Simulation summary

- reaction TaCp(CO)* → Ta(Cp)* + CO* on Si-terminated TaSi2(10-12): RPBE//rev-vdW-DF2 (remark: the surface itself rearranges) reaction barrier measured from the adsorbed reactant 0.03 eV
- reaction cyclo[CCCHCHCH]* → CHCHCHCC* on Al-terminated RuAl(100) precovered with 5.6 Cl per nm², periodic surface cell of 1.07 square nanometres: rev-vdW-DF2 (remark: this method missed its lab check on clean surfaces' barriers; the layer rearranges into a higher form than its reference, and a lower one may exist; the search may have missed a lower arrangement of the layer) reaction barrier measured from the adsorbed reactant 1.71 eV
- the reaction CCHCH2CCCHCHC* → CCH2CHC* + CCHCHC* on Ru(0001) precovered with 2.0 CN per nm², 1.02 nm² cell: RPBE//rev-vdW-DF2 (remark: close to its periodic image, so may depend on the cell's size) reaction barrier measured from the adsorbed reactant 0.89 eV, reverse Ea relative to isolated adsorbed products 1.40 eV, change in transition-state energy from the clean surface, with both energies relative to the gas 0.20 eV
- IrO(CH2CHCHCH2)* fragmentation step giving IrO* + CH2CHCHCH2* on an Ir(111) slab: optB88-vdW//rev-vdW-DF2 (remark: the same calculation in rev-vdW-DF2 missed its lab check) reaction barrier measured from the adsorbed reactant 0.62 eV
- reaction N2* → 2 N* on Hf/N-terminated HfN(100): optB88-vdW//rev-vdW-DF2 (remark: the same calculation in rev-vdW-DF2 missed its lab check; the program warned about an electronic state; a much lower path may exist; an earlier saddle may be higher) reaction barrier measured from the adsorbed reactant 2.57 eV, transition-state energy referenced to the vapor-phase reactant 1.82 eV
- surface reaction CH3CH2CH2_ads → CH3CH2CH_ads + H_ads on single-crystal Rh(211): rev-vdW-DF2 (remark: this method missed its lab check) reaction barrier measured from the adsorbed reactant 0.31 eV
- reaction SiH2Cl2* → SiH2Cl* + Cl* on Ni/Si-terminated NiSi(111) precovered with 1.9 acac per nm², 1.54 nm² cell, acac: acetylacetonate: RPBE//rev-vdW-DF2 (remark: the reactant is unbound in this method, so this means little) reaction barrier measured from the adsorbed reactant 0.18 eV
- the reaction SiBrCl2* → SiBrCl* + Cl* on Si-terminated hexagonal MoSi2(10-11): rev-vdW-DF2 (remark: this method missed its lab check; the surface itself rearranges) reaction barrier measured from the adsorbed reactant 0.30 eV
- decomposition of chemisorbed or physisorbed HCO to surface-bound CH and O on N/Ti-terminated TiN(100): r²SCAN+rVV10//rev-vdW-DF2 (remark: the same calculation in rev-vdW-DF2 missed its lab check) reaction barrier measured from the adsorbed reactant 0.72 eV
- reaction Al(hfac)(CH3)* → Al(CH3)* + hfac* on Cu(111), hfac: hexafluoroacetylacetonate: optB88-vdW//rev-vdW-DF2 (remark: the same calculation in rev-vdW-DF2 missed its lab check; the top lies below the separated reactants or products) reaction barrier measured from the adsorbed reactant 1.63 eV
- AlH(CH3)2(a) → AlH(CH3)(a) + CH3(a), θ-CuAl2(001), Al termination: optB88-vdW//rev-vdW-DF2 (remark: the same calculation in rev-vdW-DF2 missed its lab check) reaction barrier measured from the adsorbed reactant 0.22 eV, transition-state energy referenced to the vapor-phase reactant -1.34 eV
- surface reaction CH3CHCH2_ads → CH3CHCH_ads + H_ads on single-crystal Co(0001): RPBE//rev-vdW-DF2 reaction barrier measured from the adsorbed reactant 0.58 eV, transition-state energy referenced to the vapor-phase reactant 0.51 eV